* bare Mo(110) versus amorphous Si3N4 with 4.3 NH2 and 4.3 NH per nm², initial uptake of Mo(CO)6 after the inhibitor pyrrole (100 Pa; a full layer wherever it stays), precursor at 10 Pa: transition-state theory on r2SCAN+rVV10 (no better than guessing on published processes) (remark: this method missed its lab check on sticking probabilities; first steps on ideal surfaces, not a film's selectivity; one patch of a glass that a learned potential made; the slab has a lower form; this approach missed its lab check on selectivity; uptake on Mo(110) may be too low; uptake on Si3N4 is rough) log10 of the uptake rate on Mo(110) over that on Si3N4 (150 °C) -0.1, log10 of the uptake rate on Mo(110) over that on Si3N4 (250 °C) -0.7, log10 of the uptake rate on Mo(110) over that on Si3N4 (350 °C) -1.1